Mo1 N4 Nb3 [Pmm2] | SCAN | average DOS within approximately ±0.4 eV of the Fermi level: 0.230 states/eV per atom
ordered Mg0.5Zn0.5 [Pmma] | r²SCAN | average DOS within approximately ±0.4 eV of the Fermi level: 0.262 states/eV per atom
ordered NiGe0.25Si0.75 [Pm], neutral silicon on the germanium site (Si_Ge), 32 atoms/cell | PBEsol | average DOS within approximately ±0.4 eV of the Fermi level: 0.304 states/eV per atom
WC-type MoN [P-6m2], W substituting for Mo, 12.5% W | LDA | average DOS within approximately ±0.4 eV of the Fermi level: 0.558 states/eV per atom
Ta [Im-3m] | PBE | average DOS within approximately ±0.4 eV of the Fermi level: 1.242 states/eV per atom
ordered Hf0.2Ti0.8N [C2/m] | rev-vdW-DF2 | average DOS within approximately ±0.4 eV of the Fermi level: 0.406 states/eV per atom
La5 Li1 Si4 [Amm2] | PBEsol | average DOS within approximately ±0.4 eV of the Fermi level: 0.814 states/eV per atom
As2 Pd2 Sr1 [I4/mmm], neutral palladium-site vacancy (V_Pd), 25 atoms/cell | PBEsol | average DOS within approximately ±0.4 eV of the Fermi level: 0.470 states/eV per atom